Computed values

Formula  Symmetry  System  Functional  Remark  Result
Ta2MoPt  Fm-3m, No. 225  -  HSE06  -  atomic volume 17 A^3/atom
BeHgCdSe3  Imm2, No. 44  -  HSE06  -  formation energy per atom -0.6 eV per atom
Rb2NaRhI4Br2  C2/m, No. 12  -  LDA  -  atomic volume 34 A^3/atom
GeIBr2  C2/m, No. 12  at 4 GPa  optB88-vdW  without LO-TO splitting  highest phonon wavenumber at q = 0 (without LO–TO splitting) 308 cm⁻¹
HfCuSn  P6_3mc, No. 186  -2% uniaxial strain along [1-100]  SCAN+rVV10  -  computed band gap 0.0 eV
Sr2SeTe  P4/mmm, No. 123  -  PET-OMat-S (machine-learned potential)  -  isotropic average of the lattice thermal conductivity tensor at 300 K 3.978 W m⁻¹ K⁻¹; lattice thermal conductivity κ⊥ (normal to c) at 300 K 4.189 W m⁻¹ K⁻¹; c-axis lattice thermal conductivity at 300 K 3.555 W m⁻¹ K⁻¹; orientation-averaged phonon thermal conductivity at 300 K for isotopically pure material 4.048 W m⁻¹ K⁻¹
beta-YAl3  R-3m  -  mBEEF  -  density of states within about 0.4 eV of the Fermi energy 0.318 states/eV per atom; structural energy difference relative to the P63/mmc form 4.73 meV per atom
Sr2Cu2HgO2Se2  I4/mmm, No. 139  -  rMS-RPBEl  -  atomic volume 19 A^3/atom